At the HSE06 level, C_i near the SiO₂/4H-SiC(112̄0) interface (0.7 Å into the amorphous SiO2 from interface 2, bonded to 1 C + 1 O at charge +2, bonded to 1 C + 1 O + 1 Si at charge -2) (remark: one site in one model; a metastable level; this method missed its lab check) shows a transition level above valence band of amorphous SiO2 (+1/0) of 2.46 eV and a transition level below conduction band of amorphous SiO2 (+1/0) of 5.01 eV.

According to r²SCAN, Re migration by the vacancy mechanism in NbSi2 in P6222 (on Nb's site, paired with a vacancy of Nb) has a Bader charge of Re (in the lowest state) of -0.57 e, a magnetic moment of Re (in the lowest state) of 0 μB, a relaxation volume (in the lowest state) of -10.9 Å³, a shortest Re-Si distance (in the lowest state) of 2.56 Å and a shortest Re-Nb distance (in the lowest state) of 3.22 Å.

According to r2SCAN with a full core hole, an O atom (neighbours Ga at 1.92 Å (which has 4 O), Zn at 2.16 Å (4 O), In at 2.16 Å (6 O), In at 2.23 Å (5 O); 1.53 Å from the defect) at an O vacancy (charge +2; the missing O was bonded to 1 In and 2 Ga; nearest metals Ga at 2.0 Å, In at 2.1 Å, In at 2.8 Å, Ga at 3.0 Å and Ga at 3.1 Å) in a-InGaZnO₄ obtained at a quenching rate of 270 K ps⁻¹ (broadened by 1 eV, energy scale aligned to the experimental peak of ZnO) (remark: not checked against measurements; a learned potential made the glass) has a peak cross-section of the O K-edge absorption (1st of 2 peaks) of 1.22 Mb and a peak cross-section of the O K-edge absorption (2nd of 2 peaks) of 0.89 Mb.

According to r2SCAN+rVV10, one CO2 molecule in amorphous GeS₂ network (guest stationary in the most stable position of one cell, its centre 1.25 Å from the nearest atom of the empty glass, nearest guest–host pair O–S at 3.12 Å) (remark: a learned potential made the glass; a structure isn't fully relaxed) has a Bader charge of the molecule of -0.05 e, a longest bond length in the molecule of 1.171 Å, a largest displacement of an atom of the glass of 3.08 Å, a strain energy of the glass of 0.09 eV and a strain energy that stays once the gas is removed of 0.06 eV.

At the HSE06 level, substitutional hafnium on the aluminum site (Hf_Al) in θ-Al₂O₃ in C2/m (charge 0, spin 1/2, on the Al site with 6 O at a mean 1.93 Å, about Cs symmetry, nucleus: Hf with 6 O at 2.04 to 2.25 Å, part of the defect and with the most spin) (remark: hardly checked against measurements for such a metal; the orbital term is left out, and may be large; the isotropic part lacks core polarization) shows a principal ¹⁷⁷Hf hyperfine value (smallest in size) of 205 MHz, a principal ¹⁷⁷Hf hyperfine value (middle in size) of 231 MHz and a principal ¹⁷⁷Hf hyperfine value (largest in size) of 246 MHz.

At the r2SCAN+rVV10 level, a single adsorbed silver atom on (110)-oriented tungsten strained 1.5% in biaxial tension shows a distance to the nearest W atom (at the easiest hop's saddle) of 2.69 Å, a height above the clean surface's outermost atom (at the easiest hop's saddle) of 2.27 Å, a Bader charge (at the easiest hop's saddle) of -0.17 e and a magnitude of its Hirshfeld spin moment (at the easiest hop's saddle) of 0.00 μB.

At the HSE06 level, a vacancy–hafnium defect pair (V_N–Hf_Al) in wurtzite AlN in P6₃mc (charge +1, spin 1/2, about Cs symmetry, nucleus: Al with 4 N at 1.87 to 1.90 Å, 5.34 Å from the atom with the most spin, mean of 2 alike) (remark: rough, as it's sensitive to the k-mesh; the isotropic part lacks core polarization) shows an isotropic ²⁷Al hyperfine coupling a of 10.7 MHz and an axial ²⁷Al hyperfine coupling b (A∥ = a + 2b) of 1.58 MHz.

According to ωB97X-D3(BJ), the reactant complex of the gas-phase abstraction Ir(EtCp)(CO)2 + OH → Ir(cyclo[C(CHCH3)CHCHCHCH])(CO)2 + H2O (doublet state) has a C-H distance (bond that the reaction breaks) of 1.10 Å, a C-H Mayer bond order (bond that the reaction breaks) of 0.92, a O-H distance (bond that the reaction forms) of 2.35 Å and a O-H Mayer bond order (bond that the reaction forms) of 0.00.

At the PBEsol level, B on Si's site in TaSi2 in P6222 (remark: not checked against measurements) shows a formation energy relative to that of B's most stable site (extreme Si-rich limit, where a native defect costs no energy) of 1.27 eV.

At the HSE06+D3(BJ) level, V_W near the a-HfO₂/1L-WSe₂ interface (interface 1, 3.2 Å into the single-layer WSe₂, bonded to 6 Se) (remark: one site in one model; a metastable level; the carrier is trapped on other atoms nearby; the defect moves or rebonds away from this site; this method missed its lab check) shows a transition level above valence band of amorphous HfO2 (0/-1) of 2.86 eV and a transition level below conduction band of amorphous HfO2 (0/-1) of 2.70 eV.

At the harmonic transition-state theory on RPBE//rev-vdW-DF2 level, the reaction Mo(C6H6)2* → Mo(cyclo[CCHCHCHCHCH])(C6H6)* + H* on Mo(321) precovered with 10.8 H per nm² (1.67 nm² surface supercell) (remark: may be too fast, as any rise to the separated fragments isn't counted) shows a log10 of the reaction probability per collision from the gas (300 °C, if the layer doesn't block it) of -8.9.

At the r²SCAN level, a magnesium–chlorine defect pair (Mg_Si–Cl_C) in 4H-SiC (4H polytype, charge +1, Cs symmetry, local vibrational mode: the only one, mostly of atoms other than the defect's Mg) (remark: the structure may be metastable in r2SCAN; may lie within the host's longitudinal optical band) shows a harmonic wavenumber of 969 cm-1.

At the HSE06 on r2SCAN geometries level, an O atom (bonded to 1 Ga and 3 Zn; 3.37 Å from the defect) at interstitial H (charge -1; as a hydroxyl; nearest metals Zn at 2.4 Å, Ga at 2.4 Å, Zn at 2.5 Å, Zn at 2.6 Å and Ga at 2.6 Å) in amorphous 1:3:6 indium-gallium-zinc oxide (remark: such values missed their lab check; a learned potential made the glass; metals trap two of the electrons, and in HSE06 such forms are almost never as stable as charge +1; includes a lasting rearrangement of the glass) shows a quadrupole coupling C_Q of ¹⁷O of 2.83 MHz.

At the HSE06 level, a hydrogen–gallium defect pair (Hᵢ–Ga_Ge) in rutile GeO₂ (most stable configuration of each charge state) (remark: not checked against measurements) shows a change in formation energy at a hydrostatic volume change of -1.5% (charge 0) of 121 meV, a change in formation energy at a hydrostatic volume change of +1.5% (charge 0) of -119 meV, a change in formation energy at -2% biaxial strain in the (001) plane (charge 0) of 226 meV, a change in formation energy at +2% biaxial strain in the (001) plane (charge 0) of -212 meV, a change in formation energy at -1% strain under uniaxial stress along [100] in the most favourable orientation (charge 0) of -7 meV and a change in formation energy at +1% strain under uniaxial stress along [100] in the most favourable orientation (charge 0) of -65 meV.

According to harmonic transition-state theory on r2SCAN+rVV10//rev-vdW-DF2, RhCl(CO)₂* → RhCl(CO)* + CO* on Rh(100) (remark: the same calculation in rev-vdW-DF2 missed its lab check on barriers; it probably has a faster way to split) has a log10 of the forward rate constant in s⁻¹ (200 °C) of 12.4, a log10 of the forward rate constant in s⁻¹ (300 °C) of 12.5, a log10 of the forward rate constant in s⁻¹ (400 °C) of 12.5, a log10 of the backward rate constant in s⁻¹ (300 °C, per site at unit coverages) of 9.2 and a log10 of the reaction probability per collision from the gas (300 °C) of 0.0.

At the rev-vdW-DF2 level, CCHCHCCHC adsorbed on tetragonal MoSi₂(110) with mixed Mo/Si termination shows a shortest bond from adsorbate C to surface Si of 1.85 Å, a shortest bond from adsorbate C to surface Mo of 2.27 Å, a longest C-C bond length within the adsorbate of 1.46 Å and a C-H bond length within the adsorbate of 1.10 Å.

At the PW6B95-D3(BJ)//ωB97X-D3(BJ) level, the gas-phase protolysis HfH3Cl + H2 → HfH4 + HCl (remark: the same calculation in ωB97M-V missed its lab check on transition metals' reaction enthalpies) shows a reaction enthalpy at 298 K of 215.5 kJ/mol.

According to r²SCAN, a Zn atom (bonded to 4 O; 2.67 Å from the defect) at an O vacancy holding one H (charge +1; as H on metal; the missing O was bonded to 3 In and 1 Zn; nearest metals In at 2.1 Å, In at 2.2 Å, In at 2.5 Å, Zn at 2.7 Å and In at 3.6 Å) in amorphous oxide of In and Zn in the atomic ratio 2:1 (remark: such values missed their lab check; a learned potential made the glass; includes a lasting rearrangement of the glass) has a quadrupole coupling C_Q of ⁶⁷Zn of 34.8 MHz and a field-gradient asymmetry η of 0.68.

At the r2SCAN+rVV10//rev-vdW-DF2 level, the bond scission of adsorbed Al(CH₂CHCH₂)I that gives AlI* and CH₂CHCH₂* on the Al-terminated (101̄1) surface of Ni₂Al₃ (remark: the same calculation in rev-vdW-DF2 missed its lab check) shows an activation barrier from the adsorbed reactant of 0.84 eV.

According to rev-vdW-DF2, a 3-atom Ag cluster on hydroxylated monoclinic HfO2(-111), with 2.3 terminal OH and 2.3 bridging OH per nm² (lowest form found, unreacted with the surface) (remark: the same calculation in r2SCAN+rVV10 missed its lab check) has a binding energy per atom against isolated adatoms (positive if bound) of 0.84 eV, an energy to detach one atom as an isolated adatom of 0.72 eV, an energy per atom relative to the bulk metal of 1.31 eV and a binding energy per atom against free atoms (positive if bound) of 1.46 eV.

At the r2SCAN ΔSCF level, a Ga atom (neighbours O at 1.84, 1.86, 1.93, 2.08 and 2.09 Å; nearest metal Ga at 2.99 Å) in amorphous 3:2:1 indium-gallium-zinc oxide (defect-free, melt-quenched sample 8) (remark: not checked against measurements; a learned potential made the glass) shows a core-level Ga 2p binding-energy shift (relative to its element's mean in the defect-free film) of -0.12 eV.

At the DD-RSH-CAM level, a gold interstitial defect (Auᵢ) in rhombohedral Sb₂Te₃ (remark: a lower state may be missing; a charge may not be stable; a further charge may be stable; this method missed its lab check) shows a highest stable charge of 1 e and a lowest stable charge of -1 e.

According to B3LYP-D4/C-PCM, the second intermediate in the aqueous cleavage of the Si-H bond of Si(SiH3)F2-H (a cluster model of silicon) by NH2O⁻ (3 further explicit waters, etchant at 1 mol/L, associative path; at this point: adduct) has a Si-H distance (bond to the leaving group) of 1.529 Å.

At the HSE06 level, amorphous indium gallium oxide (In:Ga = 3:1 in atomic ratio) with interstitial fluorine (site where it relaxes to a fluoride ion in charge state -1, F coordinated to two In atoms at 2.06 and 2.17 Å, E_F at the CBM, relative to ½F₂) (remark: a learned potential made the glass; not checked against measurements; one site in one model; includes a lasting rearrangement of the glass) shows a formation energy (charge -1) of -2.88 eV.